With r2SCAN+D3(BJ), we obtain for TiS3 in Cmcm (-1.5% biaxial strain in the (010) plane) an a of 4.899 Å, a lattice parameter b of 17.78 Å, a c-axis length of 3.349 Å, a density of 3.279 g/cm³, a ⟨dNN⟩ of 2.239 Å and a shortest center-to-vertex distance in the S coordination polyhedron of 2.033 Å. In experiments on unstrained TiS3 (P21/m), the density is 3.25 g/cm³ (x-ray).
Calculations on ZrVZn intermetallic in P4/nmm (at a pressure of 2.5 GPa) with DFT (r2SCAN) yield an a of 3.071 Å, a c-axis length of 10.46 Å, a density of 6.988 g/cm³, a ⟨dNN⟩ of 2.652 Å and a mean distance d_avg of the 12 nearest atoms from the Zn site of 2.873 Å.
Calculations on CsKH2I4 in I422 (at 1 GPa) with hybrid DFT (HSE06) yield an a of 8.105 Å, a c-axis length of 8.957 Å, a density of 3.847 g/cm³, a ⟨dNN⟩ of 2.365 Å, a shortest center-to-vertex distance in the H coordination polyhedron of 1.899 Å and a distance from H to its farthest first-shell neighbor of 1.899 Å.
Calculations on MoSSe in Cm with r2SCAN+D3(BJ) yield an a of 12.81 Å, a lattice parameter b of 3.237 Å, a c-axis length of 5.592 Å, a density of 5.973 g/cm³, a ⟨dNN⟩ of 2.438 Å and a Mo–neighbour distance averaged over the 6 closest atoms of 2.463 Å.